Calculated properties

When trigonal NaInS2 [P-3m1, No. 164] is calculated with evGW0@r2SCAN, the computed smallest direct gap is 3.536 eV.

We ran HSE06 hybrid DFT on t-ZrO2 (5 GPa) and found that its computed smallest direct gap is 5.841 eV. As measured, ZrO2 (tetragonal, P42/nmc) has a smallest direct gap of 5.87 eV (film, nanostructure, 5 nm layers in Al2O3 nanolaminate, Al2O3 absorption subtracted, optical transmission and reflection).